Calculated properties

gas-phase dissociation AlMe2(NSi2H6)⁺ → AlMe(NSi2H6) + CH3⁺ by ωB97M-V//ωB97X-D3(BJ) (remark: not checked against measurements) -> ΔE of dissociation at 0 K 4.59 eV
gas-phase dissociation C2HF5⁻ (much stretched) → C2F5 + H⁻, parent molecule: pentafluoroethane by ωB97M-V//ωB97X-D3(BJ) (remark: not checked against measurements; the ion is at best metastable) -> ΔE of dissociation at 0 K 2.78 eV
the gas-phase dissociation MoCl4(NMe2)⁻ → MoCl3(NMe2) + Cl⁻ by ωB97M-V//ωB97X-D3(BJ) (remark: not checked against measurements) -> ΔE of dissociation at 0 K 2.35 eV
gas-phase dissociation VMe⁺ → V⁺ + CH3 by ωB97M-V//ωB97X-D3(BJ) (remark: not checked against measurements; a structure keeps a stray imaginary mode) -> ΔE of dissociation at 0 K 2.17 eV
gas-phase reaction AlH₂⁻ → AlH⁻ + H by ωB97M-V//ωB97X-D3(BJ) (remark: not checked against measurements) -> ΔE of dissociation at 0 K 2.98 eV
HfCl₃⁻(g) → HfCl₂(g) + Cl⁻(g) by ωB97M-V//ωB97X-D3(BJ) (remark: not checked against measurements) -> ΔE of dissociation at 0 K 2.80 eV
the gas-phase dissociation SnH2(NMe2)⁺ → SnH(NMe2) + H⁺ by ωB97M-V//ωB97X-D3(BJ) (remark: not checked against measurements) -> ΔE of dissociation at 0 K 8.30 eV
gas-phase dissociation Rh(thd)(CO)⁻ → Rh(CO)⁻ + thd, thd: 2,2,6,6-tetramethyl-3,5-heptanedionato by ωB97M-V//ωB97X-D3(BJ) (remark: not checked against measurements) -> ΔE of dissociation at 0 K 4.08 eV
reaction As(O)H₂⁺(g) → As(O)H(g) + H⁺(g) by ωB97M-V//ωB97X-D3(BJ) (remark: not checked against measurements) -> ΔE of dissociation at 0 K 5.96 eV
the gas-phase dissociation Zn(acac)2⁺ → Zn(acac)⁺ + acac, acac: acetylacetonato by ωB97M-V//ωB97X-D3(BJ) (remark: not checked against measurements) -> ΔE of dissociation at 0 K 3.11 eV
the gas-phase dissociation In(OAc)⁺ → In⁺ + OAc by ωB97M-V//ωB97X-D3(BJ) (remark: not checked against measurements) -> ΔE of dissociation at 0 K 1.39 eV
gas-phase dissociation Rh(hfac)⁺ → Rh⁺ + hfac, hfac: hexafluoroacetylacetonato by ωB97M-V//ωB97X-D3(BJ) (remark: not checked against measurements; an atom's spin-orbit lowering may be too small) -> ΔE of dissociation at 0 K 2.82 eV
gas-phase dissociation Ge(NMe2)3⁺ → Ge(NMe2)2⁺ + NMe2 by ωB97M-V//ωB97X-D3(BJ) (remark: not checked against measurements) -> ΔE of dissociation at 0 K 2.74 eV
the gas-phase dissociation CoCl2(py)⁺ → CoCl2⁺ + pyridine, py: pyridine by ωB97M-V//ωB97X-D3(BJ) (remark: not checked against measurements) -> ΔE of dissociation at 0 K 3.21 eV
loss of CO⁺ from gaseous AlCl₃(CO)⁺ to leave neutral AlCl₃ by ωB97M-V//ωB97X-D3(BJ) (remark: not checked against measurements) -> ΔE of dissociation at 0 K 3.83 eV
the gas-phase dissociation SiMe2(iBu)⁻ → SiMe(iBu)⁻ + CH3 by ωB97M-V//ωB97X-D3(BJ) (remark: not checked against measurements) -> ΔE of dissociation at 0 K 3.18 eV
gas-phase cleavage of the parent ion GeCl₂Br₂⁺ into the fragment ion GeClBr₂⁺ and atomic Cl by ωB97M-V//ωB97X-D3(BJ) (remark: not checked against measurements) -> ΔE of dissociation at 0 K 1.42 eV
gas-phase cleavage of the parent ion SnCl₂Br₂⁺ into the fragment ion SnCl₂Br⁺ and atomic Br by ωB97M-V//ωB97X-D3(BJ) (remark: not checked against measurements) -> ΔE of dissociation at 0 K 0.94 eV
gas-phase reaction GaHCl₂⁻ → GaHCl⁻ + Cl by ωB97M-V//ωB97X-D3(BJ) (remark: not checked against measurements) -> ΔE of dissociation at 0 K 3.61 eV
gas-phase dissociation Mo(iPrCp)H⁺ → MoH + iPrCp⁺ (rearranged) by ωB97M-V//ωB97X-D3(BJ) (remark: not checked against measurements; a ground state's spin is unsure) -> ΔE of dissociation at 0 K 4.11 eV
gas-phase dissociation BMeF⁻ → BF + CH3⁻ by ωB97M-V//ωB97X-D3(BJ) (remark: not checked against measurements) -> ΔE of dissociation at 0 K 2.40 eV
the gas-phase dissociation Mo(EtCp)2H2⁻ → Mo(EtCp)H2 + EtCp⁻ by ωB97M-V//ωB97X-D3(BJ) (remark: not checked against measurements; the ion is at best metastable) -> ΔE of dissociation at 0 K 2.74 eV
gas-phase dissociation TiCl4(NMe3)⁻ → TiCl3(NMe3) + Cl⁻ by ωB97M-V//ωB97X-D3(BJ) (remark: not checked against measurements; far from the other functionals) -> ΔE of dissociation at 0 K 2.08 eV
gas-phase dissociation GaMe(OH)⁺ → GaMe + OH⁺ by ωB97M-V//ωB97X-D3(BJ) (remark: not checked against measurements) -> ΔE of dissociation at 0 K 9.12 eV
loss of OH⁺ from gaseous Co(OH)₂⁺ to leave neutral Co(OH) by ωB97M-V//ωB97X-D3(BJ) (remark: not checked against measurements; spin-contaminated) -> ΔE of dissociation at 0 K 7.73 eV
the gas-phase dissociation YBr2⁺ → YBr + Br⁺ by ωB97M-V//ωB97X-D3(BJ) (remark: not checked against measurements) -> ΔE of dissociation at 0 K 9.35 eV
gas-phase cleavage of the parent ion IrOF₄⁺ into the fragment ion IrOF₃⁺ and atomic F by ωB97M-V//ωB97X-D3(BJ) (remark: not checked against measurements) -> ΔE of dissociation at 0 K 2.38 eV
SbFBr⁻(g) → SbF(g) + Br⁻(g) by ωB97M-V//ωB97X-D3(BJ) (remark: not checked against measurements; a ground state's spin is unsure) -> ΔE of dissociation at 0 K 1.21 eV
the gas-phase dissociation AsMe2(NCO)⁺ → AsMe(NCO)⁺ + CH3 by ωB97M-V//ωB97X-D3(BJ) (remark: not checked against measurements) -> ΔE of dissociation at 0 K 2.01 eV
gas-phase reaction WF(NH₂)⁻ → W(NH₂)⁻ + F by ωB97M-V//ωB97X-D3(BJ) (remark: not checked against measurements) -> ΔE of dissociation at 0 K 6.40 eV
the gas-phase dissociation SiH2Cl⁺ → SiHCl + H⁺ by ωB97M-V//ωB97X-D3(BJ) (remark: not checked against measurements) -> ΔE of dissociation at 0 K 8.07 eV
CoCl(CO)₂⁻(g) → Co(CO)₂(g) + Cl⁻(g) by ωB97M-V//ωB97X-D3(BJ) (remark: not checked against measurements; the double hybrid and the other functionals disagree; unsure, as CCSD(T) disagrees; spin-contaminated) -> ΔE of dissociation at 0 K 1.91 eV